r²SCAN-D4//ωB97X-D3(BJ) predicts that electron-impact ion-pair formation from gas-phase PtO(OH)₂ yielding PtO(OH)⁺ and OH⁻ (remark: not checked against measurements) has a thermochemical reaction threshold ΔE(0 K) of 10.43 eV. DFT-r2SCAN gives an O atom (bonded to 1 In, 2 Ga and 1 Zn at 1.82 to 2.31 Å) in amorphous In-Ga-Zn-O (In:Ga:Zn = 2:2:1) (non-defective cell, melt-quench realization 6) (remark: such values missed their lab check; a learned potential made the glass; the sign means little, as η is near 1) an oxygen-17 quadrupolar coupling C_Q of 2.42 MHz and an electric-field-gradient (EFG) asymmetry η of 0.97. transition-state theory on rev-vdW-DF2//r²SCAN+rVV10 predicts that the reaction C2H3O2* + H2O → AcOH + OH* at a full inhibitor layer of acetic acid (bound by AcOH + OH* → C2H3O2* + H2O; 5.4 per nm²) on amorphous Al₂O₃ with 7.2 OH/nm² (1.11 nm² supercell, gas pressure 10 Pa) (remark: r2SCAN+rVV10 missed its lab check on layers' densities and losses; a higher saddle may lie on the way; one patch of a glass that a learned potential made; the slab has a lower form; the top comes before the co-reactant splits; with estimated vibrations) has an Ea(from adsorbed state, 250 °C) in the Arrhenius rate law of 1.36 eV, a log10(k/s⁻¹) from the adsorbed state at 250 °C of 0.1, a decadic logarithm of the reverse reaction rate constant, k in s⁻¹, at 250 °C of 12.8 and a log10 of the reaction probability per surface collision at 250 °C of -9.3. r²SCAN+rVV10 predicts that a C atom (bonded to 3 H and S) of intact adsorbed MeSO3H on adsorbate-free Mo (110) facet (coverage = 0.89/nm2) (remark: at best metastable, as a reacted form is lower) has a C–H bond length of 1.09 Å, a C–S bond length of 1.75 Å and a height above the topmost non-hydrogen atom of the adsorbate-free surface of 4.7 Å. DFT-PBEsol predicts that a freestanding nanowire (growth direction [100], diameter 0.55 nm) of cubic CoAl (Pm3̄m) (wire stoichiometry Al₃Co₃, 6 atoms in the 1D unit cell) has a proportion of bulk bonds up to 2.93 Å long missing from the unrelaxed as-cut structure of 43 % and a share of atoms with fewer nearest neighbours than in the bulk (ideal cut) of 100 %. r²SCAN+rVV10 gives the reaction O-H* + Ru(tmm)(CO)3 → O-Ru(CO)3(tmm·H)* (Ru(tmm)(CO)3 = tricarbonyl(trimethylenemethane)ruthenium) at a full inhibitor layer of acetic acid (bound by AcOH + OH* → C2H3O2* + H2O; 3.4 per nm²) on OH-terminated a-WO₃ (4.1 OH/nm²) as a model for tungsten native oxide (lateral cell area: 1.46 nm²) (remark: not checked against measurements; an unconfirmed saddle; one patch of a glass that a learned potential made) a ΔE‡ relative to the separated reactants of 0.74 eV, a transition-state energy relative to the adsorbed state of 1.52 eV and a change in transition-state energy due to the inhibitor (inhibited − uninhibited, most favorable site on each) of 0.52 eV. rev-vdW-DF2//r²SCAN+rVV10 predicts that the reaction [I]* + Hf(NMe2)4 → NMe2* + [I]Hf(NMe2)3 (Hf(NMe2)4 = tetrakis(dimethylamido)hafnium) at a full inhibitor layer of iodoethane (bound by EtI → C2H5* + I*; 2.7 per nm²) on bare (111) face of copper (lateral cell area: 1.48 nm²) (remark: not checked against measurements) has a net reaction energy with reactants and products at infinite separation of 0.79 eV. rev-vdW-DF2 predicts that the band of the O-H stretch of hydrogen-bonded OH bonded to Si (the higher in wavenumber of 2 such; one mode per cell) at the reacting site after the step O-H* + SiMe2(NMe2)2 → O-SiMe(NMe2)2* + CH4 on hydroxylated α-cristobalite SiO₂(101) (single silanols, 4.9 OH/nm²) (lateral cell size 1.6 nm²) (remark: the product may have lower forms) has a mean length of the bonds involved in the stretch of 0.987 Å. transition-state theory on RPBE//r²SCAN+rVV10 predicts that the reaction SiH4(g) + H* → SiH3* + H2(g) (exchange with a surface group; the molecule's H atom bonds to the surface group's H atom, and the rest of the molecule stays on the surface) at a surface N adatom on H-passivated AlN(0001) (2×2) surface with N adatoms (1.00 nm² slab cell) (remark: not checked against measurements) has a log10 of the reaction rate per free site in s⁻¹ from the gas at 1 Torr and 1100 °C of -7.6, a log10 of the reaction rate per free site in s⁻¹ from the gas at 1 Torr and 1350 °C of -5.8 and a log10 of the reaction rate per free site in s⁻¹ from the gas at 1 Torr and 1600 °C of -4.5. r²SCAN+rVV10 predicts that layered hexagonal (held flat) GaN with Y on 16.7% of the cation sites (clamped to the wurtzite phase's (0001) plane at +1% biaxial strain, one quasi-random Ga40Y8N48 cell) (remark: not checked against measurements) has a cell parameter a of 3.317 Å and a cell parameter c of 5.013 Å. PBE0-D3(BJ)//ωB97X-D3(BJ) predicts that the gas-phase dissociative electron attachment e⁻ + Rh(allyl)(CO)2 → Rh(CO)2 + allyl⁻ (remark: not checked against measurements) has a thermochemical reaction threshold ΔE(0 K) of 2.77 eV. DFT-HSE06 gives wz-AlN with a cation-site Sc concentration of 12.5% (σ = 0, single SQS configuration, Al₄₂Sc₆N₄₈) (remark: the same calculation in r2SCAN+rVV10 missed its lab check) a kt^2 of 11.0 %. PBEsol on HSE06 geometries predicts that the tin–vacancy pair in Si (charge +1, spin 1/2, about C2h symmetry, nucleus: Si with 3 Si at 2.35 to 2.39 Å and 1 Sn at 2.87 Å, with the most spin, mean of 2 alike) (remark: sensitive to the k-mesh) has a net unpaired spin inside the atomic Voronoi polyhedron of 0.138 electrons. r²SCAN+rVV10 predicts that the reaction HfCpCl3 → Hf(C5H5)Cl2* + Cl* (HfCpCl3 = trichloro(cyclopentadienyl)hafnium) at a full inhibitor layer of (dimethylamino)trimethylsilane (bound by SiMe3(NMe2) → SiC5H14N* + ½ H2; 1.9 per nm²), less one molecule per cell, on bare (0001) face of ruthenium (lateral cell area: 1.57 nm²) (remark: an unconfirmed saddle) has a length of the reacting Hf–Cl bond in the transition-state structure of 3.16 Å, a length of the reacting Hf–Ru bond in the transition-state structure of 2.63 Å and a length of the reacting Cl–Ru bond in the transition-state structure of 2.47 Å. LAK on r²SCAN geometries predicts that an In atom (neighbours O at 2.06, 2.08, 2.14, 2.19 and 2.23 Å; nearest metal Zn at 3.06 Å; 5.03 Å from the defect) at interstitial H (charge 0; as H on metal; nearest metals Zn at 1.7 Å, Zn at 1.7 Å, Zn at 2.6 Å, Zn at 2.7 Å and Zn at 3.0 Å) in a-InGaZnO₄ (cooling rate 270 K/ps) (remark: a learned potential made the glass; this form is never the stable one in HSE06) has a s-orbital spin population in the atom's PAW sphere of -0.001 electrons, a p-orbital spin population in the atom's PAW sphere of 0.000 electrons and a net spin of d character in the atom's projector augmented-wave sphere of 0.001 electrons. DFT-r2SCAN predicts that a freestanding nanowire (growth direction [100], diameter 0.48 nm) of cubic Mo₃Al (Pm3̄n) (wire stoichiometry Al₂Mo₄, 6 atoms in the 1D unit cell, temperature 300 K, axial current flow) (remark: not checked against measurements) has a ballistic conductance of 3.98 G₀, a ballistic conductance per unit cross-sectional area of 1.68 ×10¹⁵ S/m², a per-area ballistic conductance ratio (G/A)/(G/A)_bulk of 2.92 and a bulk-normalized conductivity (CRTA, same τ as bulk) of 4.83. r²SCAN+rVV10 predicts that rutile-phase TiO₂ with 1 substitutional Hf on the Ti sublattice per 8-formula-unit supercell ((110)-oriented film, in-plane lattice constants fixed to those of MoO₂, space group Cm (No. 8)) (remark: not checked against measurements; for one orientation of the dopants) has a calculated energy band gap of 2.53 eV. a collision-limit estimate on ωB97M(2)//PBE0-D3(BJ) with Lindemann falloff predicts that the gas-phase reaction Al(N(CH3)2)(CH3)2 → Al(CH3N)(CH3)2 + CH3 (remark: not checked against measurements) has a log10(k_max / s⁻¹) at 300 °C in 100 Pa N₂, with k_max an upper bound on the rate constant of -14.2. ωB97M-V//ωB97X-D3(BJ) gives gaseous Si3Cl8 (name: octachlorotrisilane) a vertical ionization energy of 9.93 eV, an adiabatic ionization energy (AIE) of 9.37 eV and an AEA of 1.58 eV. r²SCAN+rVV10 gives a shorted capacitor of polar (Pca21) HfO2 (111) between Ru(0001) electrodes (6 cation planes thick, hcp Ru strained to fit the film, abrupt single-domain model, polarization counted from cubic fluorite, polarized from bottom to top, with one O vacancy in the outermost layer at the bottom interface, one per 45 Å², neutral cell, planes counted from the interface that the polarization points away from) (remark: not checked against measurements) a N(EF) in cation plane 1 of 0.13 per eV per cation, a N(EF) in cation plane 2 of 0.0070 per eV per cation, a N(EF) in cation plane 3 of 0.00032 per eV per cation, a N(EF) in cation plane 4 of 0.00035 per eV per cation, a N(EF) in cation plane 5 of 0.0065 per eV per cation and a N(EF) in cation plane 6 of 0.14 per eV per cation. r²SCAN+rVV10 gives monolayer MoS2 on a polar monolayer of CuInP2Se6 (2×2 on 1×1 cells, the polar layer strained to fit, the polar layer's dipole away from MoS2, which lies on its side without the Cu) (remark: not checked against measurements) a valence band maximum relative to the vacuum above (at Γ in the supercell's folded zone) of -5.968 eV, a layer-projected weight of the valence band maximum (VBM) on layer 1 from the bottom of 100 %, a layer-projected weight of the valence band maximum (VBM) on layer 2 from the bottom of 0.00 %, a conduction band edge Ec at the supercell Γ point with respect to the vacuum above the slab of -4.459 eV, a contribution of layer 1 from the bottom to the conduction band minimum of 98 % and a contribution of layer 2 from the bottom to the conduction band minimum of 2 %. HSE06 on r²SCAN geometries predicts that an O atom (bonded to 2 In, 1 Ga and 1 Zn at 1.87 to 2.40 Å) in amorphous In-Ga-Zn-O (In:Ga:Zn = 1:3:2) (non-defective cell, melt-quench realization 3) (remark: such values missed their lab check; a learned potential made the glass) has an oxygen-17 quadrupolar coupling C_Q of -2.39 MHz. ωB97X-D3(BJ) gives the transition state of the gas-phase ligand exchange WF6 + Al(CH3)2Cl → WClF5 + Al(CH3)2F (singlet path, step 1 of 2) an Al–F distance (bond formed in the reaction) of 2.00 Å and a MBO(Al–F) for the bond formed during the reaction of 0.31. HISS gives a near-interfacial (V_O + 2 H) defect in the a-Al₂O₃/bixbyite In₂O₃(001) heterostructure (0.1 Å into the a-Al₂O₃ from interface 1) (remark: one site in one model; includes a wider rearrangement of the stack; the passivant doesn't stay bonded at the defect; the defect moves or rebonds away from this site; an unsure charge correction; not checked against measurements) a binding energy (positive if bound) relative to 2 free H atoms (Fermi level at the CBM of bixbyite In2O3) of 4.79 eV.